Computed values

Crystal & Space group & Case & Method & Remark & Result \\
\hline
α-magnesium pyrovanadate & - & - & NEVPT2 & - & E(³T_2) of Ni²⁺ 1.06 eV; position of the ³A_2(³F) → ³T_1(³F) band of Ni²⁺ 1.80 eV; ligand-field excitation energy to the ³T_1(P) state of nickel(II) 3.40 eV \\
RuC (ruthenium monocarbide) & F-43m, No. 216 & - & hybrid DFT (HSE06) & - & net spin moment 0.00 μ_B/atom \\
Ba3Ca3Au2Si & P-62m, No. 189 & - & DFT (r2SCAN) & - & shear modulus μ 8 GPa; E-modulus 21 GPa \\
Tl2MgB4O10 & P21/c, No. 14 & - & hybrid DFT (HSE06) & - & theoretical E_gap 2.88 eV \\
Ga5Al3GeO14 & R3 & - & DFT (r2SCAN) & - & B_0 178 GPa \\
MoSn15Ge16Si31N & P1, No. 1 & - & DFT (r2SCAN) & - & B_0 73 GPa \\
Sm2BeGa2O7 & P-421m, No. 113 & (101) surface & DFT (r2SCAN) & 4f levels left out & valence band maximum below the vacuum level 6.16 eV \\
Hg5Ga2Se8 & I-4m2, No. 119 & (100) surface & DFT (r2SCAN) & - & specific surface energy 0.24 J/m2 \\
Dy2O3 (dysprosium(III) oxide) & R-3c, No. 167 & - & TASK & 4f levels left out & theoretical TASK lowest direct band gap minus fundamental band gap 0.16 eV \\
Ti5Re4 & P-3m1, No. 164 & - & DFT (r2SCAN) & - & net spin moment 0.00 μ_B/atom \\
NaLiCu4Sn2 & P-3m1, No. 164 & - & r2SCAN+rVV10 & - & E_form -0.06 eV per atom \\
InPaN2 & R3m, No. 160 & - & hybrid DFT (HSE06) & - & theoretical E_gap 1.68 eV \\